Computed values

Task: estimate the spin-polarised G₀W₀@r²SCAN result for CrO$_6$ScV$_2$ (R3) (start: r²SCAN).
Answer: energy of the lowest unoccupied d state above the CBM (G0W0 from r2SCAN) 0.00 eV

Q: What does spin-polarised G₀W₀@r²SCAN give for tavorite LiFe(SO4)F (P-1) (start: r²SCAN)?
A: The energy of the lowest unoccupied d state above the CBM (G0W0 from r2SCAN) is 0.00 eV.

Task: estimate the spin-polarised G₀W₀@r²SCAN result for F$_4$MnNa (C2/m) (start: r²SCAN).
Answer: energy of the lowest unoccupied d state above the CBM (G0W0 from r2SCAN) 0.00 eV

Q: What does spin-polarised G₀W₀@r²SCAN give for CdMnO2 (P4/mmm) (start: r²SCAN)?
A: The energy of the lowest unoccupied d state above the CBM (G0W0 from r2SCAN) is 3.37 eV.

Q: What does spin-polarised G₀W₀@r²SCAN give for CrLiMnO$_4$ (Imma) (start: r²SCAN)?
A: The energy of the lowest unoccupied d state above the CBM (G0W0 from r2SCAN) is 0.00 eV.

Q: What does spin-polarised G₀W₀@r²SCAN give for rhombohedral CuLaO$_3$ (start: r²SCAN)?
A: The energy of the lowest unoccupied d state above the CBM (G0W0 from r2SCAN) is 0.00 eV.